DFT results

With r²SCAN+U+rVV10, we obtain for CuFeI₄ [I4̄, tetragonal] a VB1–VB2 splitting in the spin channel of the VBM of 0.00 eV.
With r²SCAN+U, we obtain for LaAgMgFeO₆ [Pc, monoclinic] an atomic volume of 12.0 A^3/atom.
Calculations on ScZrIn [P63/mmc] with DFT-r2SCAN yield an absorption cross section per unit volume of a small sphere in water from 400 to 700 nm of 16 μm²/μm³ and an absorption cross section per unit volume of a small sphere in water from 700 to 1350 nm of 5.2 μm²/μm³.
With DFT-r2SCAN, we obtain for Ca₂GeSi [Amm2, orthorhombic] an ωp of 2.75 eV, a root-mean-square Fermi velocity of 4.53 ×10⁵ m/s, a bulk resistivity × electron mean free path of 31.6 ×10⁻¹⁶ Ω m², a minimum plasma frequency of 1.99 eV, a max. plasma freq. of 3.29 eV and a product of bulk resistivity and mean free path (ρ0λ) along the optimal axis of 22.4 ×10⁻¹⁶ Ω m².
With DFT-r2SCAN, we obtain for Ni₂₁Sn₂B₆ [Fm3̄m, cubic] an avg. Bader vol. (Ni) of 10.2 Å^3, an avg. Bader vol. (Sn) of 15.1 Å^3 and an avg. Bader vol. (B) of 7.2 Å^3.
With DFT-r2SCAN, we obtain for Hf3SiO8 [I-42m] (remark: elastically unstable) a density of 9.07 g/cm3.
With r²SCAN+rVV10, we obtain for YScAsTe [R3m, rhombohedral] an ε1 at 633 nm of 9.2 and an optical dielectric constant (imaginary part, 633 nm) of 8.2.
With DFT-r2SCAN, we obtain for Nb₂RhIrGe₂ [Pm, monoclinic] a ⟨q_Bader⟩(Nb) of 1.45 e, a ⟨q_Bader⟩(Rh) of -1.20 e, a ⟨q_Bader⟩(Ir) of -1.52 e and a ⟨q_Bader⟩(Ge) of -0.10 e.